| Compound | Space group | Case | Functional | Remark | Surface energy per unit area [J/m2] |
|---|---|---|---|---|---|
| rhombohedral Pb2CGe | R3m | (11-20) slab, 4.1 Å film | PBEsol | doubtful: it includes the strain energy of another functional's geometry | 0.5 |
| K5Ba2Sb3 | I4/mmm | (100) surface, 8.7 Å film | r²SCAN+D3(BJ)-ATM | doubtful: it includes the strain energy of another functional's geometry | 0.4 |
| orthorhombic CoNiGeSi | Pmc2_1 | (010) slab, 11.6 Å film | SevenNet-l3i5 (machine-learned potential) | - | 1.7 |
| tetragonal SrPdCdGa2 | P4/nmm | (110) slab, 4.4 Å film | revPBE | doubtful: it includes the strain energy of another functional's geometry | 0.8 |